Calculated properties

According to r2SCAN+rVV10, the Zn_3 cluster on W(110) with a 1/2 ML (2×1) O overlayer in threefold hollows (lowest-energy structure lying parallel to the surface) has a shortest Zn-Zn distance within the cluster of 2.57 Å, a shortest distance to a surface O atom of 2.64 Å, a net Bader charge on the cluster of 0.36 e, a net Hirshfeld spin moment on the cluster of 0.0 μB and an adhesion energy against the free cluster frozen in this shape (positive if bound) of 4.08 eV.
At the rev-vdW-DF2//r2SCAN+rVV10 level, the reaction N-H* + ZrCl4 → N-ZrCl3* + HCl (first ligand exchange) on AlN(10-10), with one NH2 on each top Al and one H on each top N (0.93 nm² cell) (remark: not checked against measurements) shows an adsorption energy before reaction (negative if bound) of -1.81 eV.
According to DFT-HSE06, the (C_{B} + Va_{N}) complex in hexagonal BN (at the measured lattice, charge -1, spin 1/2, about C1 symmetry, nucleus: B with 2 N at 1.44 to 1.54 Å and 1 C at 1.71 Å, 1.71 Å from the atom with the most spin) (remark: this charge is never the stable one; in a test radical the isotropic part was over 25% off the all-electron value) has a principal ¹¹B hyperfine value (smallest in size) of -21.0 MHz, a principal ¹¹B hyperfine value (middle in size) of -25.4 MHz, a principal ¹¹B hyperfine value (largest in size) of -29.1 MHz and a core-polarization part of the isotropic ¹¹B hyperfine coupling of -1.48 MHz.
At the rev-vdW-DF2//r2SCAN+rVV10 level, CoCp2 adsorbed on hydroxylated wurtzite ZnO(0001), with 5.6 bridging OH per nm² (coverage 0.92 per nm², reacted: split into CoC5H5 (on O) and C5H5 (on Zn), 5 Co-C bonds opened) (remark: not checked against measurements; the slab has an unscreened polarization field; other products may be lower) shows a reactive adsorption energy from the gas (negative if exothermic) of -1.29 eV.
According to r2SCAN on r2SCAN+rVV10 geometries, 2H-MoS2 (P63/mmc) with Nb on 3.12% of the Mo sites (5.8×10²⁰ cm⁻³) (bulk layered crystal, periodic array of neutral dopants, at the undoped r2SCAN+rVV10 lattice, no spin-orbit coupling) (remark: the same calculation in HSE06 missed its lab check) has a computed change in the band gap on doping (between the host-like band edges) of -0.033 eV.
At the HSE06 ΔSCF level, an added O atom (bonded to 1 Al at 1.77 Å and 2 Ga at 1.97 to 2.01 Å; 0.8 Å into the amorphous InGa3Zn2O8 from the interface) at interstitial O (charge -2; 0.8 Å into the amorphous InGa3Zn2O8 from the interface) in a stack of amorphous Al2O3 on amorphous InGa3Zn2O8 (remark: atoms' shifts narrowly missed their lab check; one small model of the interface; includes a wider rearrangement of the stack; atoms move off their sites) shows a core-level O 1s binding-energy shift (relative to the mean line inside the amorphous InGa3Zn2O8 without the defect) of -0.75 eV.
According to DFT-r2SCAN, the recoil ejection of H from the surface of HF/Ge(100) at a coverage of 4.7 HF per nm² (starting from the clean p(2×2) buckled-dimer surface) (momentum imparted along the outward normal to H lying 0.16 Å below the uppermost atom and held to the surface by 1 H-Ge bond, 1.28 nm² surface cell at 0 K) has a length of its H-Ge bond to the surface (before the kick) of 1.53 Å and a Bader charge of the kicked H (before the kick) of -0.24 e.
According to PBEsol on r2SCAN geometries, amorphous NbN with one Nb atom replaced by Sb (unweighted average over sites) (remark: not checked against measurements; a learned potential made the glass; some hops end in hardly any well; sites were chosen for an easy hop of the host's atom) has a barrier to hop into a neighbouring Nb vacancy of 0.71 eV and an activation energy of the vacancy hop relative to Nb's own (barrier difference less binding) of -1.45 eV.